Calculated properties

Crystal	Space group	Method	Result	experiment
Sc3Zn2	No. 123	r2SCAN meta-GGA	magnetisation 0.13 T; spin polarisation at Fermi level 17 %	-
Ba2NiPuO6	Fm-3m	r²SCAN+U	magnetisation 0.33 T	-
Li2PaNpO6	R-3	r2SCAN meta-GGA	magnetisation 0.18 T	-
C10H10Cl10Cu3N2	No. 2	r²SCAN+rVV10	magnetisation 0.023 T	-
Y5Ga6	No. 65	r2SCAN meta-GGA	magnetisation 0.055 T; spin polarisation at Fermi level 35 %	-
Na4UPu3Se8	No. 166	r²SCAN+rVV10	magnetisation 0.50 T	-
YRu3Ga2	No. 191	r2SCAN meta-GGA	magnetisation 0.28 T; spin polarisation at Fermi level -9 %	-
HfFeSi	No. 62	r2SCAN meta-GGA	magnetisation 0.52 T; spin polarisation at Fermi level -70 %	-
Ba10In2N3	No. 12	r²SCAN+rVV10	magnetisation 0.024 T; spin polarisation at Fermi level 72 %	-
Na4Cu(P3O9)2·4H2O	No. 2	r2SCAN meta-GGA	magnetisation 0.026 T	-
CeYCu2Si2	No. 164	r2SCAN meta-GGA	magnetisation 0.11 T; spin polarisation at Fermi level 50 %	-
Fe2TiAl	No. 123	r2SCAN meta-GGA	magnetisation 0.59 T; spin polarisation at Fermi level 2 %	Fe2TiAl (phase not stated): saturation moment per atom 0.0275 μB (4.2 K)
Sr3IrN3	No. 176	r2SCAN meta-GGA	magnetisation 0.080 T; spin polarisation at Fermi level -66 %	-
Co3TeO8	R-3m	r²SCAN+U	magnetisation 0.088 T; spin polarisation at Fermi level -100 %	-
Mn3RuPt12	P4/mmm	r2SCAN meta-GGA	magnetisation 0.87 T; spin polarisation at Fermi level 9 %	-
HfVRhAl	F-43m	r2SCAN meta-GGA	magnetisation 0.55 T	-